First-principles data

formula, space group, system, method, remark, result, measured
Ca2HfZrSb4, P2/m, -, MACE-MPA-0 (machine-learned potential), -, atomic volume 28.1 Å³/atom, -
Pt2TiS2Se4, "P3m1, no. 156", ε_biax = -1.5% in the (0001) plane, HSE06+D3(BJ), -, atomic volume 19.0 Å³/atom, -
InNiF6, R-3, "+3% uniaxial strain along [0001], other dimensions held", DFT (PBEsol), doubtful, ΔE vs. the undeformed cell 3.170 meV per atom; σ_uniaxial (tensile > 0) 2.755 GPa, -
TiHfSe2Te2, "P3m1, no. 156", ε_biax = -1% in the (0001) plane, r²SCAN+rVV10, -, lattice constant a 3.730 angstrom; lattice parameter c 13.04 angstrom; crystallographic density Dx 6.761 g/cm^3; average nearest-neighbor distance 2.673 angstrom; shortest bond length from Te to its first coordination sphere 2.799 angstrom; maximum first-shell Te–neighbour separation r_max 2.865 angstrom, -
CdPbTe2, R-3m, -, DFT (r2SCAN), -, atomic volume 31.4 Å³/atom, -
MgTe (magnesium telluride), "R3m, no. 160", +1% biaxial (0001) strain at constant perpendicular cell length, PET-OMat-S (machine-learned potential), -, ΔE vs. the undeformed cell 1.599 meV per atom; average of the two in-plane principal stresses (tension taken as positive) 0.736 GPa, -
MgRb2H4, "I4/mmm, no. 139", -, DFT (LDA), -, atomic volume 16.0 Å³/atom, -
Mg2SnO4 (magnesium orthostannate), "Pbam, no. 55", -, PET-OMAD-S+D3(BJ) (machine-learned potential), -, ΔE (vs. Fd-3m phase) -2.88 meV per atom, -
LaRbSSe, "R3m, no. 160", at the lattice parameters of CsLaSSe, EV93, -, calculated Eg 2.85 eV, -
Sn3Ba2O8, "C2/m, no. 12", ε_biax = +1.5% in the (001) plane, vdW-DF3-opt1, -, ΔE vs. the undeformed cell 2.540 meV per atom; average of the two in-plane principal stresses (tension taken as positive) 1.763 GPa, -
Mg2GeO4, Imma, -, DFT (PBEsol), -, Debye temperature from elastic wave velocities 702.1 K, -
Ca3BeO4, "I-42m, no. 121", -, DFT (r2SCAN), -, average electron effective mass 0.44 m₀, -
LaTeF, "P-6m2, no. 187", -, r²SCAN0, -, calculated Eg 2.32 eV, -
Al2Mg2S2Se3, "P-3m1, no. 164", uniaxial [1-100] strain of -4.5%, PET-OMAD-S+D3(BJ) (machine-learned potential), -, ΔE vs. the undeformed cell 9.965 meV per atom; σ_uniaxial (tensile > 0) -3.384 GPa, -
In2GaZnAu4Eu2, "C222, no. 21", -, DFT (r2SCAN), -, net spin moment 1.41 μB per atom, -
Ca3CdO4, Pmmm, "-1.5% biaxial strain in the (001) plane, other dimensions held", PET-OMAD-S+D3(BJ) (machine-learned potential), -, ΔE vs. the undeformed cell 5.703 meV per atom; average of the two in-plane principal stresses (tension taken as positive) -4.859 GPa, -
Pd3ZrB, "Pm-3m, no. 221", -, MACE-MPA-0 (machine-learned potential), -, atomic volume 15.5 Å³/atom, -
Pb2SnS3, Imm2, -, DFT (r2SCAN), -, atomic volume 26.3 Å³/atom, -
ScZrN2, P4/mmm, -0.5% uniaxial strain along [110], hybrid DFT (HSE06), -, calculated Eg 0.00 eV, -
Co5Ni, P4/mmm, on the lattice of Rh5Ni, PBEsol+SOC, -, density of states within about 0.2 eV of the Fermi energy 1.407 states/eV per atom; maximum local spin moment 1.838 μ_B; largest absolute orbital contribution to an atom's magnetic moment 0.109 μ_B, -
Al2BaSiSe6, "P1, no. 1", ε_biax = +1.2% in the (010) plane, DFT (r2SCAN), -, min. optical phonon freq. at Γ (imag. as negative) 43.79 cm^-1, -
Ag2CaSr, "Amm2, no. 38", -, DFT (r2SCAN), -, formation energy per atom -0.29 eV/atom, -
SnNi5, "Cmmm, no. 65", -, hybrid DFT (HSE06), "doubtful: the cells may be in different spin or electronic states, so their differences needn't come from the stated change", density of states within about 0.4 eV of the Fermi energy 0.757 states/eV per atom, -
B2 FeCo, -, -3% biaxial (111) strain at constant perpendicular cell length, DFT (PBEsol), -, density of states within about 0.2 eV of the Fermi energy 0.821 states/eV per atom; avg. Fermi velocity vF 3.540 10⁵ m/s; degree of spin polarisation around EF -62.45 %; maximum local spin moment 2.685 μ_B; ΔE vs. the undeformed cell 37.77 meV per atom; average of the two in-plane principal stresses (tension taken as positive) -19.17 GPa, "unstrained FeCo (CuZn type, Pm-3m): ordered moment 3 μB (for Fe, ordered state)"
Hf3Si2, "P4/mbm, no. 127", -3% biaxial (110) strain at constant perpendicular cell length, DFT (r2SCAN), without LO-TO splitting, highest phonon wavenumber at q = 0 (without LO–TO splitting) 470 cm^-1, -
MgLuZn, P-62m, -, SevenNet-l3i5 (machine-learned potential), -, min. optical phonon freq. at Γ (imag. as negative) 64.36 cm^-1, -
Y2AgAsTe2, "I-4m2, no. 119", at the lattice parameters of AgIn2AsTe2, PET-MAD-S 1.6 (machine-learned potential), -, min. optical phonon freq. at Γ (imag. as negative) -29.54 cm^-1, -
ZrTiSe4, "P-3m1, no. 164", -, HSE06+D3(BJ), -, formation energy per atom -1.39 eV/atom, -
Zr6C5, "C2/m, no. 12", at the lattice parameters of Ti6C5, DFT (r2SCAN), -, average nearest-neighbor distance 2.142 angstrom; mean distance between the zirconium site and the 5 closest atoms 2.166 angstrom, -
SrCa4O5, "I4/m, no. 87", -, SOGGA, doubtful: it includes the strain energy of another functional's geometry, formation energy per atom -2.91 eV/atom, -
TiZr2NbN4, "Pmm2, no. 25", -, DFT (r2SCAN), -, electron-phonon coupling strength λ 0.620; conduction-electron mean free path at room temperature 4.160 nm, -
Pt2ZrMgSr, "I-4m2, no. 119", -, BEEF-vdW, -, atomic volume 23.4 Å³/atom, -